Calculated properties

crystal & system & theory & remark & quadrupole coupling C_Q of ¹¹⁵In [MHz] & field-gradient asymmetry η \\
\hline
InGaZnO4 in the amorphous state & In atom (bonded to 4 O; 3.09 Å from the defect) at interstitial H (charge +1; as a hydroxyl; nearest metals Ga at 2.5 Å, In at 2.7 Å, In at 2.8 Å, Ga at 3.1 Å and In at 3.1 Å) & r2SCAN meta-GGA & such values missed their lab check, which had only other elements; a learned potential made the glass & -149 & 0.30 \\